BEEF-vdW, on RPBE's structures gives the (210) surface of orthorhombic HfGe in Pnma, #62 (slab: large) an energy of adsorption Ead of oxygen at the BEEF-vdW level of -1.18 eV. r2SCAN meta-GGA gives the (001) surface of monoclinic MnPd5Hg2 in C2/m, #12 a non-dissociative H2S adsorption energy with the r2SCAN functional of -0.39 eV. r2SCAN meta-GGA predicts that Pd6Cu3Al in P21/m has a net spin moment of 0.00 μB/atom. r2SCAN meta-GGA gives orthorhombic Cs2Zn2BeTe4 in Ibam, #72 an E_form of -0.83 eV per atom. r2SCAN meta-GGA predicts that Mg2RhSn in P63/mmc has a density ρ of 5.85 g/cm³, a signed distance to the hull of all other phases (positive above) of -17 meV per atom, a cohesive energy (E_coh) of 3.51 eV per atom and a DOS at the Fermi level of 0.33 per eV per atom. r2SCAN meta-GGA gives hexagonal Zr28WAl13C14 in P-6, #174 a density ρ of 5.59 g/cm³, a cohesive energy (E_coh) of 6.42 eV per atom and a DOS at the Fermi level of 0.34 per eV per atom. r2SCAN meta-GGA gives the (001) surface of orthorhombic W3BC in Cmcm, #63 an E_vac − EF of 4.35 eV. HSE06 hybrid DFT gives orthorhombic BiAsO3 in Pna2_1, #33 a computed band gap of 4.04 eV. r2SCAN meta-GGA gives CsThPd4Si2P2 in P4/mmm a cell volume per atom of 21.2 Å^3/atom. r2SCAN meta-GGA gives tetragonal Sc5Ir4Ga in P4/m, #83 a K0 of 156 GPa. r2SCAN meta-GGA predicts that monoclinic Y4HfNb2O12 in C2/m, #12 has a K0 of 182 GPa. r2SCAN meta-GGA predicts that hexagonal Ti3Ge2N2 in P6_3/mmc, #194 has a density ρ of 5.98 g/cm³, a signed distance to the hull of all other phases (positive above) of 114 meV per atom, a cohesive energy (E_coh) of 5.68 eV per atom and a DOS at the Fermi level of 0.33 per eV per atom. r2SCAN+rVV10 predicts that the (111) surface of cubic La3BiO in Pm-3m, #221 has an E_vac − EF of 3.23 eV. r2SCAN meta-GGA predicts that tetragonal SrTi3O7 in I-4m2, #119 has a density ρ of 4.51 g/cm³ and a cohesive energy (E_coh) of 6.58 eV per atom. r2SCAN meta-GGA predicts that tetragonal AlF4 in I4_1/amd, #141 has a density ρ of 3.03 g/cm³, a signed distance to the hull of all other phases (positive above) of 13 meV per atom and a cohesive energy (E_coh) of 4.50 eV per atom. r2SCAN meta-GGA gives tetragonal LaPtGa6 in P4/mmm, #123 a density ρ of 8.21 g/cm³, a signed distance to the hull of all other phases (positive above) of -17 meV per atom, a cohesive energy (E_coh) of 3.98 eV per atom and a DOS at the Fermi level of 0.30 per eV per atom.